Ba2 O6 Pb1 Ti1 in #38 by r2SCAN+rVV10 => electron effective mass 0.45 m_e
As1 B3 Sb2 in #44, (001) in-plane biaxial strain of +0.75% by DFT-LDA => electron effective mass 0.29 m_e